Calculations on CoRuAs2 (P21/m, no. 11) with r2SCAN yield an energy of formation of -0.3 eV/atom. Calculations on Cd2Zn2Se3Te (C2) with HSE06 yield an energy of formation of -0.7 eV/atom. With r2SCAN, we obtain for Nb3MoC2N2 (P3m1, no. 156) an energy of formation of -0.8 eV/atom. Calculations on MoCoPt2 (P4/mmm, no. 123) with LDA (remark: doubtful: it includes the strain energy of another functional's geometry) yield an energy of formation of -0.1 eV/atom. With PBEsol, we obtain for Hg2Zn3Se3Te2 (R3m, no. 160) an energy of formation of -0.4 eV/atom. Calculations on Nb3Ir (Pm-3n, no. 223) with MACE-MPA-0 (machine-learned potential) yield an energy of formation of -0.4 eV/atom. With SCAN+rVV10, we obtain for WIr2 (C2/m, no. 12) (remark: doubtful: it includes the strain energy of another functional's geometry) an energy of formation of -0.3 eV/atom. With r2SCAN, we obtain for Cd4SSe3 (Pmm2) an energy of formation of -0.8 eV/atom. Calculations on BaAg2ZnSn (Imm2, no. 44) with mBEEF (remark: doubtful: it includes the strain energy of another functional's geometry) yield an energy of formation of -0.4 eV/atom. With PBEsol, we obtain for In2B3N3P2 (I-4m2, no. 119) an energy of formation of -0.1 eV/atom. Calculations on Cs2KHS2O8 (C2/m) with r2SCAN+D3(BJ)-ATM yield an energy of formation of -1.9 eV/atom. Calculations on InAl5P3Sb3 (P3m1, no. 156) with LDA (remark: doubtful: it includes the strain energy of another functional's geometry) yield an energy of formation of -0.2 eV/atom.